Calculated properties

PBEsol on HSE06 geometries gives a carbon–boron defect pair (Cᵢ–B_Si) in diamond cubic Si in Fd3̄m (charge 0, spin 1/2, about C2v symmetry, nucleus: Si with 4 Si at 2.34 to 2.36 Å, 3.37 Å from the atom with the most spin, mean of 4 alike) a Voronoi atomic spin population ρ of 0.027 electrons.